crystal & case & theory & remark & result \\
\hline
Al(CH$_3$)$_3$* → Al(CH$_3$)$_2$* + CH$_3$* over Al$_3$Sc(111) terminated by Al and Sc, Cl precoverage 8.6 nm⁻² & lateral cell area: 1.16 nm² & rev-vdW-DF2 & this method puts whole depositions too far uphill; the layer rearranges into a higher form than its reference, and a lower one may exist & energy change of the surface reaction, each species adsorbed on its own -0.48 eV \\
the aqueous cleavage of the Si-O bond of Si(CH3)2(OH)-OH (a cluster model of a low-k organosilicate) by acid hydrolysis with H3O⁺ & 3 further explicit waters, etchant at 1 mol/L, associative path & ωB97M-V/SMD//B3LYP-D4 & this method missed its lab check; probably too high, as the hydronium must stay beside the bond & Gibbs free energy of association of the separated reactants into the reactant complex at 25 °C 30.3 kJ/mol; Gibbs free energy of the intermediate (adduct) relative to the separated reactants at 25 °C 73.8 kJ/mol; Gibbs free energy of the product complex relative to the separated reactants at 25 °C 29.5 kJ/mol \\
amorphous In$_2$O$_3$ & O atom (bonded to 4 In at 2.11 to 2.33 Å), quenched sample no. 6, free of defects & LAK on r2SCAN geometries & such values missed their lab check; a learned potential made the glass & ¹⁷O C_Q 1.53 MHz \\
clean (-111) face of ZrO$_2$ in the monoclinic phase & C atom (bonded to 3 H and Si; one of 3 alike) of intact adsorbed SiHMe3, adsorbed at an areal density of 0.75/nm² & PBEsol ΔSCF on r2SCAN+rVV10 geometries & not checked against measurements; at best metastable, as a reacted form is lower & core-level C 1s binding-energy shift (relative to C bonded to 3 H and Si in gaseous SiHMe3) -0.28 eV \\
the aqueous cleavage of the Sc-O bond of ScCl2(H2O)-OSc(OH)2(H2O) (a cluster model of Sc2O3) by HF with H3O⁺ & 3 further explicit waters, etchant at 1 mol/L, its parts already together, a path on which the metal first binds the new group & ωB97M-V/C-PCM//B3LYP-D4 & this method missed its lab check; includes the metal's uptake of water; the metal may hold too few waters; forms with a further bridge, which can be much lower, were left out & Gibbs free energy of association of the separated reactants into the reactant complex at 25 °C -213.2 kJ/mol; relative Gibbs energy of TS1 (Sc-F formation, 25 °C, separated reactants taken as zero) -188.3 kJ/mol; G(intermediate) − G(separated reactants) at 25 °C (bond intact, new non-aqua ligand on the metal) -240.9 kJ/mol; ΔG‡(TS2) with respect to the separated reactants for Sc–O bond scission at 25 °C -205.2 kJ/mol; Gibbs free energy of the product complex relative to the separated reactants at 25 °C -241.5 kJ/mol \\
Al$_2$O$_3$ monolayer in the α-In$_2$Se$_3$ structural family & uniform polarization reversal, lattice kept fixed, initial structure has the fourfold metal at the bottom and the sixfold at the top, s = all-atom arc length along the path & r2SCAN+rVV10 & not checked against measurements & relative energy at s = 0.26 Å 16.3 meV per 5-atom cell; relative energy at s = 0.55 Å 52.1 meV per 5-atom cell; relative energy at s = 0.83 Å 86.1 meV per 5-atom cell; relative energy at s = 1.04 Å 96.1 meV per 5-atom cell; relative energy at s = 1.38 Å 75.1 meV per 5-atom cell; relative energy at s = 1.66 Å 40.1 meV per 5-atom cell \\
bare CoSi$_2$(111) slab whose topmost trilayer is Si–Co–Si & surface Si atom (bonded to 3 Co and 3 Si, and to I of the adsorbate; 0.1 Å below the adsorbate-free surface's top heavy atom; one of 2 alike) beside reacted SiI4 (split into I2Si (on Co and Si) and 2 × I (on Co and Si)), adsorbed at an areal density of 0.91/nm² & PBEsol ΔSCF on r2SCAN+rVV10 geometries & its lab check passed, but had no case like this; other products may be lower & Si 2p3/2 BE (vs. E$_F$, one-point calibration to experiment) 99.53 eV; Si 2p3/2 binding energy shift relative to the substrate peak -0.05 eV \\
β-Si3N4(0001) with 6.0 NH2 and 6.0 NH per nm² & C atom (in C4H12N2Si; bonded to 3 H and N; one of 3 alike) of the adsorbed product of the step N-SiH(NMe2)2* + H → N-SiH(NMe2)(NMeCH2)* + H2 (earlier: SiH(NMe2)3 binds at N-H and loses NMe2 as HNMe2), coverage 0.67 per nm² & HSE06 ΔSCF on r2SCAN+rVV10 geometries & not checked against measurements; the product may have lower forms & C 1s binding energy shift with respect to C bound to 3 H and one N in gaseous tris(dimethylamino)silane -1.01 eV \\